Calculated properties

NbMoGaC (niobium molybdenum gallium carbide) (P6_3mc, #186) was studied in r2SCAN, where its mass per unit volume equals 8.12 g/cc, its E_hull (compound itself excluded from the hull) equals 52 meV atom⁻¹, its cohesive energy per atom equals 6.00 eV per atom and its density of states at the Fermi level equals 0.53 per eV per atom.
TaMo8 (I4/mmm) was studied in r2SCAN, where its mass per unit volume equals 11.03 g/cc, its E_hull (compound itself excluded from the hull) equals 1 meV atom⁻¹ and its density of states at the Fermi level equals 0.38 per eV per atom.
Within r2SCAN, NbSi (niobium silicide) (Pnma, #62) is found to have a mass per unit volume of 6.54 g/cc, an E_hull (compound itself excluded from the hull) of 59 meV atom⁻¹, a cohesive energy per atom of 6.13 eV per atom and a density of states at the Fermi level of 0.54 per eV per atom.
Within r²SCAN+rVV10, CsNaS (cesium sodium sulfide) (P4/nmm, #129) is found to have a mass per unit volume of 3.52 g/cc, an E_hull (compound itself excluded from the hull) of -48 meV atom⁻¹ and a cohesive energy per atom of 2.99 eV per atom.
Zn3InO4 (zinc indium oxide) (I-42m, #121) was studied in r2SCAN, where its mass per unit volume equals 5.95 g/cc, its E_hull (compound itself excluded from the hull) equals 128 meV atom⁻¹, its cohesive energy per atom equals 3.73 eV per atom and its density of states at the Fermi level equals 0.13 per eV per atom.
YFe2Ge2 (yttrium iron germanide) (I4/mmm, #139) was studied in r2SCAN, where its mass per unit volume equals 6.89 g/cc, its E_hull (compound itself excluded from the hull) equals -27 meV atom⁻¹, its cohesive energy per atom equals 4.72 eV per atom and its density of states at the Fermi level equals 0.32 per eV per atom.
Within optB86b-vdW, SrSbSe2F (P4/nmm, #129) is found to have a mass per unit volume of 5.32 g/cc, an E_hull (compound itself excluded from the hull) of 3 meV atom⁻¹ and a density of states at the Fermi level of 0.01 per eV per atom.
Pd2SbPo (P-6m2, #187) was studied in r²SCAN+rVV10, where its mass per unit volume equals 10.32 g/cc, its cohesive energy per atom equals 3.88 eV per atom and its density of states at the Fermi level equals 0.46 per eV per atom.